First-principles data

Within PBE+D3(BJ), a 2D slab of In₄TeSe₂S (remark: doubtful) is found to have an electron affinity of 4.48 eV.

Within PBEsol, a 2D slab of Bi₅SbSeTe₈ (in-plane strain: +2%, biaxial) is found to have an electron affinity of 4.82 eV.

Within r²SCAN+rVV10, a 2D slab of HfSSe (in-plane strain: +2%, biaxial) (remark: doubtful) is found to have an electron affinity of 4.93 eV.

Within r2SCAN, a 2D slab of P₂Se₃ is found to have an electron affinity of 3.57 eV.

Within PBEsol, a 2D slab of ordered SiAs₀.₅P₀.₅ (in-plane strain: +2%, biaxial) (remark: doubtful) is found to have an electron affinity of 4.09 eV.

A 2D slab of TiSe₂ (in-plane strain: +3%, biaxial) was studied in r2SCAN, where its electron affinity equals 5.45 eV.

Within HSEsol, a 2D slab of GaSe (uniaxially strained by +1.6% along a shortest lattice vector, transverse dimensions unchanged) is found to have an electron affinity of 3.59 eV.

A 2D slab of Sb₂SeTe₂ (in-plane strain: +1%, biaxial) was studied in HSE06@PBE (remark: doubtful), where its electron affinity equals 4.72 eV.

Within r2SCAN, a sheet of Ge3S2Se4 (remark: doubtful) is found to have an electron affinity of 5.74 eV.

A sheet of W2MoTe6 was studied in HSE06@PBE, where its electron affinity equals 3.19 eV.

Within PBE, a 2D slab of PtS₂ (in-plane strain: +4.8%, biaxial) is found to have an electron affinity of 4.82 eV.

A 2D slab of ordered Hf₀.₅Zr₀.₅O₂ (uniaxial strain εyy = -1%, y in-plane and ⊥ shortest lattice vector) was studied in PW91, where its electron affinity equals 3.66 eV.